RPBE//rev-vdW-DF2 run on surface reaction SiClN(CH3)2_ads → N(CH3)2_ads + SiCl_ads on Mo3Si(110), Si termination (remark: not checked against measurements) finished: reaction energy E_rxn, non-interacting separate adsorbates = 0.25 eV
optB88-vdW//rev-vdW-DF2 run on reaction SiCH2CHCH2(a) → CH2CHCH2(a) + Si(a) on CoSi2(111) (Si termination) (remark: not checked against measurements) finished: reaction energy E_rxn, non-interacting separate adsorbates = 0.26 eV
optB88-vdW//r²SCAN+rVV10 run on amorphous Si3N4 bearing 4.3 fluorine atoms and 4.3 NH groups per square nanometer, reaction HfCp(NMe2)3 → Hf(C5H5)(NMe2)2* + NMe2* (opening one of the surface's Si-N bonds; HfCp(NMe2)3 = (cyclopentadienyl)tris(dimethylamido)hafnium), simulation cell cross-section 1.16 nm² (remark: not checked against measurements; its edge-sharing tetrahedra may be unusually reactive; one patch of a glass that a learned potential made; the slab has a lower form) finished: ΔE, separated reactants → adsorbed products = -1.33 eV
RPBE//rev-vdW-DF2 run on surface reaction CH3C* → CH2C* + H* on the Si-terminated MnP-type RhSi(011) surface (axes b < a < c) (remark: not checked against measurements) finished: reaction energy E_rxn, non-interacting separate adsorbates = -0.08 eV
optB88-vdW//rev-vdW-DF2 run on reaction cyclo[CH2CH2CH2CH2CH2CH]* → cyclo[CH2CH2CH2CH2CHCH]* + H* on Si-terminated C49-TiSi2(021) (axes a < c < b) (remark: not checked against measurements) finished: reaction energy E_rxn, non-interacting separate adsorbates = 0.29 eV
r²SCAN+rVV10 run on clean molybdenum (110) surface, reaction Ru(EtCp)2 → Ru(EtCp)* + EtCp* (Ru(EtCp)2 = bis(ethylcyclopentadienyl)ruthenium) at a full inhibitor layer of butanethiol (bound by BuSH → C4H9S* + ½ H2; 5.9 per nm²), less one molecule per cell,, simulation cell cross-section 1.54 nm² (remark: not checked against measurements; a product has no bond to the surface, and might desorb; the inhibitors move aside, over an unknown barrier) finished: ΔE, separated reactants → adsorbed products = 0.73 eV
r²SCAN+rVV10//rev-vdW-DF2 run on the reaction Al(CH3)2Br* → Al(CH3)Br* + CH3* on Al/Sc-terminated Al3Sc(111) (remark: this method puts whole depositions too far uphill) finished: reaction energy E_rxn, non-interacting separate adsorbates = -0.22 eV
RPBE//rev-vdW-DF2 run on fragmentation of surface-bound Mo(CO)4 into surface-bound Mo(CO)3 and CO on the (001) face of beta-Mo2N terminated by molybdenum and nitrogen (remark: this method puts whole depositions too far uphill; a bond is so stretched that an adsorbate may be little more than its pieces; a ligand is bound by another atom than usual) finished: reaction energy E_rxn, non-interacting separate adsorbates = 0.05 eV
rev-vdW-DF2//r²SCAN+rVV10 run on clean GaN(10-10), etch step PF3(g) → F (on 1 Ga) + PF2 (on 1 Ga and 1 N) (PF3 breaking its P-F bond), supercell cross-section 0.99 nm² (remark: not checked against measurements) finished: energy of reaction (infinitely separated reactants to product) = -1.75 eV
rev-vdW-DF2 run on CHCHCHC* → CHCHC* + CH* on Ru(0001) precovered with 11.8 O atoms/nm², cell cross-section 1.02 nm^2 (remark: not checked against measurements; the layer rearranges into a higher form than its reference, and a lower one may exist) finished: reaction energy E_rxn, non-interacting separate adsorbates = 0.14 eV
r²SCAN+rVV10//rev-vdW-DF2 run on elementary step CH3C(O)CHC(CH2)O* + * → CH3CCHC(CH2)O* + O* on θ-CuAl2(001) with Al termination (remark: not checked against measurements) finished: reaction energy E_rxn, non-interacting separate adsorbates = -1.17 eV
rev-vdW-DF2 run on the reaction Ru(CH3)F4* + H* → RuF4* + CH4* on Al-terminated RuAl(100) (remark: this method puts whole depositions too far uphill) finished: reaction energy E_rxn, non-interacting separate adsorbates = -0.31 eV
optB88-vdW//rev-vdW-DF2 run on elementary step CHCHCHCO* + * → CHCHCH* + CO* on Rh(211) (remark: not checked against measurements) finished: reaction energy E_rxn, non-interacting separate adsorbates = -0.79 eV
r²SCAN+rVV10//rev-vdW-DF2 run on surface reaction SiCl3F* → SiCl3* + F* on the Si-terminated IrSi(011) surface (axes b < a < c) (remark: not checked against measurements) finished: reaction energy E_rxn, non-interacting separate adsorbates = -1.67 eV
optB88-vdW//rev-vdW-DF2 run on elementary step IrCl(CO)3* + AlCl2* → Ir(CO)3* + AlCl3* on Al/Ir-terminated IrAl(110) (remark: this method puts whole depositions too far uphill) finished: reaction energy E_rxn, non-interacting separate adsorbates = -0.63 eV
rev-vdW-DF2 run on reaction Ti(CH3CH(CH3)O)3* → Ti(CH3CH(CH3)O)2* + CH3CH(CH3)O* on Al-terminated γ-TiAl(110) (remark: this method puts whole depositions too far uphill) finished: reaction energy E_rxn, non-interacting separate adsorbates = 0.49 eV
rev-vdW-DF2//r²SCAN+rVV10 run on pristine TiN(100), reaction Ru(EtCp)2 → C14H17Ru* + H* (by C-H scission, on the surface's metal atoms; Ru(EtCp)2 = bis(ethylcyclopentadienyl)ruthenium) at a full inhibitor layer of trimethoxy(propyl)silane (bound by Si(nPr)(OMe)3 → SiC5H13O2* + CH3O*; 1.7 per nm²), simulation cell cross-section 1.78 nm² (remark: not checked against measurements; other bonds change too) finished: ΔE, separated reactants → adsorbed products = 1.67 eV
r²SCAN+rVV10//rev-vdW-DF2 run on elementary step Co(CO)(NO)* + * → Co(NO)* + CO* on Co(0001) (remark: this method puts whole depositions too far uphill; a ligand is bound by another atom than usual) finished: reaction energy E_rxn, non-interacting separate adsorbates = 0.19 eV
rev-vdW-DF2//r²SCAN+rVV10 run on amorphous TiO2 surface with an OH density of 4.1 nm⁻², reaction Ru(tmm)(CO)3 → Ru(tmm)(CO)2* + CO (Ru(tmm)(CO)3 = tricarbonyl(trimethylenemethane)ruthenium), simulation cell cross-section 1.46 nm² (remark: not checked against measurements; one patch of a glass that a learned potential made) finished: ΔE, separated reactants → adsorbed products = 0.68 eV, reaction energy between isolated reactants and isolated products = 0.94 eV, energy of the separated products relative to the separated reactants, with surface annealing = 0.85 eV, E_des of the gaseous product = 0.27 eV
r²SCAN on r²SCAN+rVV10 geometries run on a-InGaZnO4, reaction In-O + H2O → In-OH + H-O of one molecule with one In-O bond, one reaction site selected for a low transition state, bond length 2.12 Å, 6 O on the attacked In, 1 Zn and 2 In on the leaving O, angles to that bond at O of 116° and 138° (remark: the same calculation in r2SCAN+rVV10 missed its lab check on reaction energies; a learned potential made the glass; other bonds change too; the search is unsure in glasses with a metal; the attacked bond doesn't fully break) finished: net reaction energy E_rxn (reference: molecule in vacuum and empty glass matrix, negative values favorable) = -0.25 eV
RPBE//rev-vdW-DF2 run on surface reaction Al(CH3)F_ads → AlF_ads + CH3_ads on Al3Ti(110), Al termination (remark: this method puts whole depositions too far uphill) finished: reaction energy E_rxn, non-interacting separate adsorbates = 0.57 eV
r²SCAN+rVV10 run on a-SiO2 with 4.1 F atoms/nm², etch step (*O)SiF3 + ClF3(g) → *OClF2 + SiF4(g) (ClF3 breaking the last Si-O back bond; once the site has reacted with 1 HF), initial coordination shell of the reacting Si: 3 F at 1.56, 1.57 and 1.57 Å plus 1 O at 1.61 Å, scissile bond 1.61 Å, supercell area 1.45 nm² (remark: not checked against measurements; one patch of a glass that a learned potential made; one site of one small amorphous model; other bonds change too; the surface is metastable, as it has a lower form) finished: ΔE_rxn with reactants and products at infinite separation = -0.01 eV, ΔE_rxn from isolated reactants to adsorbed products (before desorption) = -0.42 eV
r²SCAN+rVV10 run on hydroxylated m-ZrO2(-111) with 4.5 bridging OH/nm², reaction C3H9OSi* + H2 → C3H10OSi + H* at a full inhibitor layer of (dimethylamino)trimethylsilane (bound by SiMe3(NMe2) + H* → SiC3H9* + C2H7N; 3.0 per nm²), simulation cell cross-section 1.33 nm² (remark: this method missed its lab check on layers' densities and losses) finished: ΔE, separated reactants → adsorbed products = 0.99 eV, reaction energy between isolated reactants and isolated products = 2.08 eV, E_des of the gaseous product = 1.09 eV
HSE06-D3(BJ)//r²SCAN+rVV10 run on Cu2O(100) with 5.6 bridging OH per nm² (a model of copper's native oxide), reaction [C4H9O3P]H* + HfCl4 → [C4H9O3P]HfCl3* + HCl at a full inhibitor layer of butylphosphonic acid (bound by BuPO3H2 + OH* → PC4H10O3* + H2O; 5.6 per nm²), less one molecule per cell,, 1.43 nm² cell (remark: not checked against measurements; a chelated product may be lower; the reference layer relaxed to a lower form) finished: reaction energy between isolated reactants and isolated products = 0.79 eV
RPBE//rev-vdW-DF2 run on dissociation step *CNH2 → *NH2 + *C on the (110) facet of RhAl terminated by both Al and Rh (remark: not checked against measurements) finished: reaction energy E_rxn, non-interacting separate adsorbates = 1.23 eV
optB88-vdW//rev-vdW-DF2 run on NiSi(111), Ni/Si-terminated: Si2Cl6* → 2 SiCl3* (remark: not checked against measurements) finished: reaction energy E_rxn, non-interacting separate adsorbates = -1.75 eV
RPBE//rev-vdW-DF2 run on the reaction MoOBr* → MoBr* + O* on Si-terminated tetragonal MoSi2(112) (remark: this method puts whole depositions too far uphill) finished: reaction energy E_rxn, non-interacting separate adsorbates = -0.03 eV
rev-vdW-DF2//r²SCAN+rVV10 run on bare AlAs(110), reaction Bi (adatom) + As (top layer) → Bi (top layer) + As (adatom) (an adatom's exchange into the top layer), periodic surface cell, 1.36 nm² (remark: not checked against measurements) finished: Δ_rE = 0.89 eV
rev-vdW-DF2 run on loss of one N(CH3)2 ligand from Al(N(CH3)2)3Br* to form Al(N(CH3)2)2Br* + N(CH3)2* on the Al-terminated Al3Ta(110) facet (remark: this method puts whole depositions too far uphill) finished: reaction energy E_rxn, non-interacting separate adsorbates = -1.05 eV
optB88-vdW//rev-vdW-DF2 run on elementary step CH2C* + * → CHC* + H* on tetragonal WSi2(112) with Si termination (remark: not checked against measurements; the surface itself rearranges) finished: reaction energy E_rxn, non-interacting separate adsorbates = -0.22 eV
r²SCAN+rVV10//rev-vdW-DF2 run on the reaction CH3CHOH* → CH2CHOH* + H* on Ni(111) (remark: not checked against measurements) finished: reaction energy E_rxn, non-interacting separate adsorbates = -0.29 eV
RPBE//r²SCAN+rVV10 run on otherwise clean Si(001)-2×1, with its top two layers of Ge, reaction H* + H* → H2(g) (recombinative desorption) at the two atoms of one dimer (Ge-H and Ge-H), periodic surface cell, 2.36 nm² (remark: not checked against measurements; other bonds change too; the surface rearranged as it relaxed) finished: E_rxn to fully separated products = 0.66 eV, reaction energy to the adsorbed products, before desorption = 0.70 eV, desorption energy of the gas-phase product = -0.04 eV